First-principles data

- fluorinated rutile SnO₂(110) (9.3 F/nm²), top Sn atom (originally bonded to 5 O and 1 F) carrying 1 PMe3, surface unit cell of 1.29 nm²: r2SCAN+rVV10 (remark: a state may be metastable; sensitive to the slab's thickness) Bader charge on Sn 2.40 e, sum of the Bader charges of the ligands 0.52 e, Δz of the Sn atom (positive outward) 0.15 angstrom, shortest bond distance from the Sn atom to the surface 2.08 angstrom, number of remaining Sn–surface bonds 5
- Al2SbAs (space group P-4m2), Sn on Al's site, an ordered alloy: r2SCAN+rVV10 tin Bader net charge at a total defect charge of +1 0.63 e